Simulation summary

HSE06 ΔSCF on r2SCAN+rVV10 geometries run on amorphous HfO₂ surface at a coverage of 6.7 F atoms per nm², C atom (bonded to 3 H and C) of intact adsorbed EtSH, 0.84 nm⁻² coverage (remark: not checked against measurements; one small patch, and a learned potential made the glass; the surface is metastable, as it has a lower form) finished: core-level C 1s binding-energy shift (relative to C bonded to 3 H and C in gaseous EtSH) = -0.27 eV
r2SCAN ΔSCF on r2SCAN+rVV10 geometries run on adsorbate-free Co (0001) facet, C atom (in CH3; bonded to 3 H, and to 3 Co of the surface) of the adsorbed product of the step GaMe3 → GaMe2* + Me*, 1.19 nm⁻² coverage (remark: not checked against measurements; the product may have lower forms) finished: core-level C 1s binding-energy shift (relative to C bonded to 3 H and Ga in gaseous GaMe3, after adding the adsorbate-free surface's work function) = -0.79 eV, initial-state part of the C 1s shift (relative to C bonded to 3 H and Ga in gaseous GaMe3, after adding the adsorbate-free surface's work function) = 2.24 eV, final-state (screening) part of the C 1s shift (relative to C bonded to 3 H and Ga in gaseous GaMe3, after adding the adsorbate-free surface's work function) = -3.03 eV
RPBE ΔSCF on r2SCAN+rVV10 geometries run on Ru(0001), with a full layer of H in fcc hollows, C atom (in a molecule with no bond to the surface; bonded to 3 C and Ru; one of 2 alike) of intact adsorbed Ru(EtCp)2, coverage 0.99 per nm² (remark: not checked against measurements; the hole is probably overscreened in this small cell) finished: core-level C 1s binding-energy shift (relative to C bonded to 3 C and Ru in gaseous Ru(EtCp)2, after adding the adsorbate-free surface's work function) = -0.73 eV
PBEsol ΔSCF on r2SCAN+rVV10 geometries run on OH-terminated amorphous Al₂O₃ (7.2 OH nm⁻²), C atom (bonded to 3 H and Si; one of 3 alike) of intact adsorbed SiMe3(OH), 0.90 nm⁻² coverage (remark: not checked against measurements; one small patch, and a learned potential made the glass; the surface is metastable, as it has a lower form) finished: core-level C 1s binding-energy shift (relative to C bonded to 3 H and Si in gaseous SiMe3(OH)) = 0.19 eV
r2SCAN ΔSCF on r2SCAN+rVV10 geometries run on (101) surface of α-cristobalite SiO₂ with a single-silanol density of 4.9 nm⁻², C atom (in a molecule with no bond to the surface; bonded to O and 2 C; one of 2 alike) of intact adsorbed hexafluoroacetylacetone (enol), 0.61 nm⁻² coverage (remark: not checked against measurements; less sure, as electrons probably drifted into a level that the hole pulls down) finished: core-level C 1s binding-energy shift (relative to C bonded to O and 2 C in gaseous Hhfac, a mean over 2 such atoms) = -0.18 eV, final-state (screening) part of the C 1s shift (relative to C bonded to O and 2 C in gaseous Hhfac, a mean over 2 such atoms) = -0.84 eV
HSE06 ΔSCF on r2SCAN+rVV10 geometries run on hydroxylated m-ZrO₂(001) at a bridging OH coverage of 7.5 nm⁻², C atom (in C4H13HfN2O; bonded to 3 H and N; one of 4 alike) of the adsorbed product of the step O-Hf(NMe2)3* + H2O → O-Hf(NMe2)2(OH)* + HNMe2 (earlier: Hf(NMe2)4 binds at O-H and loses NMe2 as HNMe2), 0.93 nm⁻² coverage (remark: not checked against measurements; the product may have lower forms) finished: core-level C 1s binding-energy shift (relative to C bonded to 3 H and N in gaseous Hf(NMe2)4, a mean over 8 such atoms) = -0.46 eV
r2SCAN ΔSCF on r2SCAN+rVV10 geometries run on adsorbate-free Ir (111) facet, C atom (bonded to H and 2 C, and to Ir of the surface; C-C 1.48 to 1.51 Å, C-surface Ir 2.10 Å; one of 2 alike) of intact adsorbed (1,3-cyclohexadiene)(methylcyclopentadienyl)iridium, 0.98 nm⁻² coverage (remark: not checked against measurements; partly dissociated, with a bond stretched by over 18%) finished: core-level C 1s binding-energy shift (relative to C bonded to H, 2 C and Ir in gaseous Ir(MeCp)(chd), C-C 1.42 to 1.43 Å, C-Ir 2.27 Å, after adding the adsorbate-free surface's work function) = -0.95 eV, initial-state part of the C 1s shift (relative to C bonded to H, 2 C and Ir in gaseous Ir(MeCp)(chd), C-C 1.42 to 1.43 Å, C-Ir 2.27 Å, after adding the adsorbate-free surface's work function) = 1.37 eV, final-state (screening) part of the C 1s shift (relative to C bonded to H, 2 C and Ir in gaseous Ir(MeCp)(chd), C-C 1.42 to 1.43 Å, C-Ir 2.27 Å, after adding the adsorbate-free surface's work function) = -2.32 eV
r2SCAN ΔSCF on r2SCAN+rVV10 geometries run on clean p(2×2)-reconstructed Si₀.₅Ge₀.₅(100) surface with asymmetric dimers, C atom (in C4H10AlO; bonded to H, O and 2 C) of reacted AlMe2(OiPr) (split into C4H10AlO (on Ge and Si) and CH3 (on Si)), 0.82 nm⁻² coverage (remark: not checked against measurements; one random arrangement of the alloy; other products may be lower; less sure, as electrons probably drifted into a level that the hole pulls down) finished: core-level C 1s binding-energy shift (relative to C bonded to H, O and 2 C in gaseous AlMe2(OiPr)) = 0.28 eV, final-state (screening) part of the C 1s shift (relative to C bonded to H, O and 2 C in gaseous AlMe2(OiPr)) = -1.80 eV
r2SCAN ΔSCF on r2SCAN+rVV10 geometries run on β-Si₃N₄ (0001) with surface densities of 6.0 nm⁻² for NH₂ and 6.0 nm⁻² for NH, C atom (in C4H14N3Ti; bonded to 3 H and N; one of 4 alike) of the adsorbed product of the step N-Ti(NMe2)3* + NH3 → N-Ti(NH2)(NMe2)2* + HNMe2 (earlier: Ti(NMe2)4 binds at N-H and loses NMe2 as HNMe2), 0.67 nm⁻² coverage (remark: not checked against measurements; the product may have lower forms) finished: core-level C 1s binding-energy shift (relative to C bonded to 3 H and N in gaseous Ti(NMe2)4, a mean over 8 such atoms) = -1.00 eV, initial-state part of the C 1s shift (relative to C bonded to 3 H and N in gaseous Ti(NMe2)4, a mean over 8 such atoms) = -0.08 eV, final-state (screening) part of the C 1s shift (relative to C bonded to 3 H and N in gaseous Ti(NMe2)4, a mean over 8 such atoms) = -0.92 eV
RPBE ΔSCF on r2SCAN+rVV10 geometries run on bare Mo(110), C atom (bonded to 3 H and C; one of 8 alike) of intact adsorbed Hf(NEt2)4, coverage 0.65 per nm² (remark: not checked against measurements) finished: core-level C 1s binding-energy shift (relative to C bonded to 3 H and C in gaseous Hf(NEt2)4, after adding the adsorbate-free surface's work function) = -0.51 eV
r2SCAN ΔSCF on r2SCAN+rVV10 geometries run on (111)-oriented silicon with its outermost atoms capped 1:1 by CH₃, C atom (in C2H4; bonded to 2 H and C, and to Si of the surface) of reacted C2H4 (turned into C3H7 (with CH3 from the slab, on Si)), 0.87 nm⁻² coverage (remark: not checked against measurements; other products may be lower) finished: core-level C 1s binding-energy shift (relative to C bonded to 2 H and C in gaseous C2H4) = -2.82 eV, initial-state part of the C 1s shift (relative to C bonded to 2 H and C in gaseous C2H4) = -0.30 eV, final-state (screening) part of the C 1s shift (relative to C bonded to 2 H and C in gaseous C2H4) = -2.52 eV
PBEsol ΔSCF on r2SCAN+rVV10 geometries run on adsorbate-free Al (111) facet, C atom (in CO; bonded to O, and to 3 Al of the surface) of the adsorbed product of the step Co(C5H5)(CO)* → Co(C5H5)* + CO* (earlier: CoCp(CO)2 dissociates at its bond to CO), 0.91 nm⁻² coverage (remark: not checked against measurements; the product may have lower forms) finished: core-level C 1s binding-energy shift (relative to C bonded to O and Co in gaseous CoCp(CO)2, after adding the adsorbate-free surface's work function) = -4.06 eV
PBEsol ΔSCF on r2SCAN+rVV10 geometries run on hydroxylated wurtzite ZnO(0001) with a bridging OH density of 5.6 × 10¹⁴ cm⁻², C atom (in C3H10NOSn; bonded to 3 H and Sn) of the adsorbed product of the step O-SnMe(NMe2)2* + H2O → O-SnMe(NMe2)(OH)* + HNMe2 (earlier: SnMe(NMe2)3 binds at O-H and loses NMe2 as HNMe2), 0.92 nm⁻² coverage (remark: not checked against measurements; the slab has an unscreened polarization field; the product may have lower forms) finished: core-level C 1s binding-energy shift (relative to C bonded to 3 H and Sn in gaseous SnMe(NMe2)3) = -2.16 eV
RPBE ΔSCF on r2SCAN+rVV10 geometries run on bare Ti(0001), C atom (in C5H7O; bonded to 2 C and O, and to 2 Ti of the surface) of reacted acetylacetone (enol) (split into C5H7O (on Ti), O (on Ti) and H (on Ti)), coverage 0.84 per nm² (remark: not checked against measurements; other products may be lower) finished: core-level C 1s binding-energy shift (relative to C bonded to O and 2 C in gaseous Hacac, 1.31, 1.38 and 1.49 Å from its heavy neighbours, after adding the adsorbate-free surface's work function) = -2.88 eV
HSE06 ΔSCF run on nitrided SiO₂/4H-SiC (polar faces), C atom (bonded to 1 O at 1.43 Å and 3 Si at 1.90 to 1.95 Å; 3.0 Å from the defect's centre; 0.8 Å into the 4H-SiC from the interface at the C face (000-1) of 4H-SiC) at interstitial H (charge +1; at the interface at the C face (000-1) of 4H-SiC) in a stack (remark: atoms' shifts narrowly missed their lab check; one small model of the interface) finished: core-level C 1s binding-energy shift (relative to the mean line inside the 4H-SiC without the defect) = 2.85 eV
PBEsol ΔSCF on r2SCAN+rVV10 geometries run on clean bixbyite In₂O₃(111) surface, C atom (bonded to H, O and 2 C) of intact adsorbed iPrOH, 0.56 nm⁻² coverage (remark: not checked against measurements) finished: core-level C 1s binding-energy shift (relative to C bonded to H, O and 2 C in gaseous iPrOH) = -0.25 eV
HSE06 ΔSCF on r2SCAN+rVV10 geometries run on clean hexagonal La₂O₃(0001), C atom (in C3H9Si; bonded to 3 H and Si; one of 3 alike) of reacted SiMe3Cl (split into C3H9Si (on O) and Cl (on La)), 0.83 nm⁻² coverage (remark: not checked against measurements; other products may be lower; a little less sure, as it converged slowly) finished: core-level C 1s binding-energy shift (relative to C bonded to 3 H and Si in gaseous SiMe3Cl) = -1.12 eV